stannite copper cadmium tin sulphide (#121) by DFT-HSE06 => formation energy -0.5 eV per atom
Mg2GeSiP4 (I-4) by DFT-r2SCAN => hole mass (harmonic mean over directions) 0.359 m_e, highest zone-centre vibration of the computed cell 469.8 cm⁻¹
Ta$_{3}$Ge$_{5}$As (#5) by DFT-PBEsol => bulk modulus 163 GPa
Hf2WPd (P4/mmm) by TPSS => density of states within about 0.2 eV of the Fermi level 0.676 states/eV per atom, mean Fermi velocity 4.443 10⁵ m/s